{"compound": "Ba-alloyed SrTiO3 perovskite with 1 Ba on the Sr sublattice per 4 formula units", "system": "(001) film clamped to the lattice of SrRuO3, space group Pm, pseudocubic axes a ≤ b", "method": "DFT (LDA)", "remark": "the same calculation in r2SCAN+rVV10 missed its lab check; for one orientation of the dopants; the cell is polar, so this may be a frozen ferroelectric's response; its symmetry isn't settled; r2SCAN+rVV10 missed a lab check of how strain shifts anatase's soft mode; omits the quantum motion that keeps real SrTiO3 non-polar", "wavenumber of the soft transverse optical phonon polarised along a [cm-1]": -10, "b-axis soft-mode frequency [cm-1]": -10, "soft-mode frequency along the c axis [cm-1]": 99, "relative contribution of the soft mode to the lattice dielectric constant along a": 0.32, "fractional soft-mode contribution to ε_ion along b": 0.32, "soft-mode fraction of the ionic dielectric constant along c": 0.33}
{"compound": "TiO2 (rutile)", "system": "(100) film strained 50% of the way to the lattice of WO2, space group C2, the ideal rutile cell's axes", "method": "DFT-PBEsol", "remark": "the same calculation in r2SCAN+rVV10 missed its lab check; r2SCAN+rVV10 missed a lab check of how strain shifts anatase's soft mode; undoped rutile TiO2 comes out much too soft", "wavenumber of the soft transverse optical phonon polarised along a [cm-1]": 140, "b-axis soft-mode frequency [cm-1]": 108, "soft-mode frequency along the c axis [cm-1]": 132, "relative contribution of the soft mode to the lattice dielectric constant along a": 0.89, "fractional soft-mode contribution to ε_ion along b": 0.37, "soft-mode fraction of the ionic dielectric constant along c": 0.99}
{"compound": "RP-phase Sr5Ti4O13", "system": "(001) film at -0.5% biaxial strain, space group Ccce, the ideal Ruddlesden-Popper cell's axes a ≤ b", "method": "DFT (LDA)", "remark": "the same calculation in r2SCAN+rVV10 missed its lab check; r2SCAN+rVV10 missed a lab check of how strain shifts anatase's soft mode", "wavenumber of the soft transverse optical phonon polarised along a [cm-1]": 92, "b-axis soft-mode frequency [cm-1]": 92, "soft-mode frequency along the c axis [cm-1]": 185, "relative contribution of the soft mode to the lattice dielectric constant along a": 0.10, "fractional soft-mode contribution to ε_ion along b": 0.10, "soft-mode fraction of the ionic dielectric constant along c": 0.19}
{"compound": "Ba-alloyed SrTiO3 perovskite with 4 Ba on the Sr sublattice per 8 formula units", "system": "one quasi-random cell, (001) film at -2% biaxial strain, space group P42mc, pseudocubic axes a ≤ b", "method": "r2SCAN+rVV10", "remark": "this method missed its lab check; for one orientation of the dopants; the cell is polar, so this may be a frozen ferroelectric's response; r2SCAN+rVV10 missed a lab check of how strain shifts anatase's soft mode; omits the quantum motion that keeps real SrTiO3 non-polar", "wavenumber of the soft transverse optical phonon polarised along a [cm-1]": 153, "b-axis soft-mode frequency [cm-1]": 153, "soft-mode frequency along the c axis [cm-1]": 166, "relative contribution of the soft mode to the lattice dielectric constant along a": 0.58, "fractional soft-mode contribution to ε_ion along b": 0.58, "soft-mode fraction of the ionic dielectric constant along c": 0.23}
{"compound": "perovskite phase of SrHfO3", "system": "(001) thin film at a biaxial misfit strain of 0%, Pnma symmetry, a ≤ b in pseudocubic notation", "method": "r2SCAN+rVV10", "remark": "this method missed its lab check; r2SCAN+rVV10 missed a lab check of how strain shifts anatase's soft mode", "wavenumber of the soft transverse optical phonon polarised along a [cm-1]": 135, "b-axis soft-mode frequency [cm-1]": 131, "soft-mode frequency along the c axis [cm-1]": 135, "relative contribution of the soft mode to the lattice dielectric constant along a": 0.12, "fractional soft-mode contribution to ε_ion along b": 0.24, "soft-mode fraction of the ionic dielectric constant along c": 0.12}
{"compound": "RP-phase Ca2ZrO4", "system": "stress-free, space group Pbca, the ideal Ruddlesden-Popper cell's axes a ≤ b", "method": "DFT-PBEsol", "remark": "the same calculation in r2SCAN+rVV10 missed its lab check", "wavenumber of the soft transverse optical phonon polarised along a [cm-1]": 97, "b-axis soft-mode frequency [cm-1]": 97, "soft-mode frequency along the c axis [cm-1]": 193, "relative contribution of the soft mode to the lattice dielectric constant along a": 0.12, "fractional soft-mode contribution to ε_ion along b": 0.12, "soft-mode fraction of the ionic dielectric constant along c": 0.30}
{"compound": "Pb-alloyed RP Sr2TiO4 (2 Sr → Pb per 4 f.u.)", "system": "lowest arrangement found, stress-free, space group P-1, the ideal Ruddlesden-Popper cell's axes a ≤ b", "method": "DFT-PBEsol", "remark": "the same calculation in r2SCAN+rVV10 missed its lab check", "wavenumber of the soft transverse optical phonon polarised along a [cm-1]": 90, "b-axis soft-mode frequency [cm-1]": 140, "soft-mode frequency along the c axis [cm-1]": 197, "relative contribution of the soft mode to the lattice dielectric constant along a": 0.14, "fractional soft-mode contribution to ε_ion along b": 0.15, "soft-mode fraction of the ionic dielectric constant along c": 0.29}
{"compound": "Ba-alloyed SrHfO3 perovskite with 6 Ba on the Sr sublattice per 8 formula units", "system": "single quasirandom supercell, fully relaxed at zero pressure, P2/m phase, pseudocubic lattice parameters a ≤ b ≤ c", "method": "r2SCAN+rVV10", "remark": "this method missed its lab check; its symmetry isn't settled", "wavenumber of the soft transverse optical phonon polarised along a [cm-1]": 82, "b-axis soft-mode frequency [cm-1]": 73, "soft-mode frequency along the c axis [cm-1]": 120, "relative contribution of the soft mode to the lattice dielectric constant along a": 0.19, "fractional soft-mode contribution to ε_ion along b": 0.21, "soft-mode fraction of the ionic dielectric constant along c": 0.24}
{"compound": "TiO2 (rutile)", "system": "(100) film clamped to the lattice of RhO2, space group Pnn2, the ideal rutile cell's axes", "method": "r2SCAN+rVV10", "remark": "this method missed its lab check; the cell is polar, so this may be a frozen ferroelectric's response; r2SCAN+rVV10 missed a lab check of how strain shifts anatase's soft mode; undoped rutile TiO2 comes out much too soft", "wavenumber of the soft transverse optical phonon polarised along a [cm-1]": 148, "b-axis soft-mode frequency [cm-1]": 157, "soft-mode frequency along the c axis [cm-1]": 190, "relative contribution of the soft mode to the lattice dielectric constant along a": 0.96, "fractional soft-mode contribution to ε_ion along b": 0.95, "soft-mode fraction of the ionic dielectric constant along c": 0.99}
{"compound": "perovskite phase of BaTiO3", "system": "epitaxial (001) film, in-plane biaxial strain of -1%, monoclinic Cm, pseudocubic a ≤ b", "method": "DFT-PBEsol", "remark": "the same calculation in r2SCAN+rVV10 missed its lab check; functionals give different space groups; the cell is polar, so this may be a frozen ferroelectric's response; r2SCAN+rVV10 missed a lab check of how strain shifts anatase's soft mode", "wavenumber of the soft transverse optical phonon polarised along a [cm-1]": 123, "b-axis soft-mode frequency [cm-1]": 123, "soft-mode frequency along the c axis [cm-1]": 145, "relative contribution of the soft mode to the lattice dielectric constant along a": 0.59, "fractional soft-mode contribution to ε_ion along b": 0.61, "soft-mode fraction of the ionic dielectric constant along c": 0.21}
{"compound": "perovskite SrHfO3 with 1 Si for Hf in 8 formula units", "system": "stress-free, space group R-3, pseudocubic axes a ≤ b ≤ c", "method": "DFT-PBEsol", "remark": "the same calculation in r2SCAN+rVV10 missed its lab check", "wavenumber of the soft transverse optical phonon polarised along a [cm-1]": 71, "b-axis soft-mode frequency [cm-1]": 71, "soft-mode frequency along the c axis [cm-1]": 71, "relative contribution of the soft mode to the lattice dielectric constant along a": 0.17, "fractional soft-mode contribution to ε_ion along b": 0.17, "soft-mode fraction of the ionic dielectric constant along c": 0.17}
{"compound": "anatase-phase TiO2 in which silicon replaces 2 of the titanium atoms in 8 formula units", "system": "C2/m, one SQS, σij = 0, ideal anatase frame with a ≤ b", "method": "r2SCAN+rVV10", "remark": "this method missed its lab check", "wavenumber of the soft transverse optical phonon polarised along a [cm-1]": 160, "b-axis soft-mode frequency [cm-1]": 228, "soft-mode frequency along the c axis [cm-1]": 223, "relative contribution of the soft mode to the lattice dielectric constant along a": 0.11, "fractional soft-mode contribution to ε_ion along b": 0.26, "soft-mode fraction of the ionic dielectric constant along c": 0.17}